Calculated properties

## C2FeMgO6 (space group No. 148)
r2SCAN+rVV10 results
magnetic moment: 0.00 μB per atom

## Bi2Pd3S2 (space group No. 199)
r2SCAN meta-GGA results
magnetic moment: 0.00 μB per atom

## Hf15MoO32 (space group No. 8)
r2SCAN meta-GGA results
remark: the magnetic order is undecided
magnetic moment: 0.04 μB per atom

## Heusler ScCu2In (space group Fm-3m)
r2SCAN meta-GGA results
magnetic moment: 0.00 μB per atom